Calculated properties

1. sodium lutetium silicide (NaLuSi) (F-43m, #216): r²SCAN net magnetic moment 0.00 μB/atom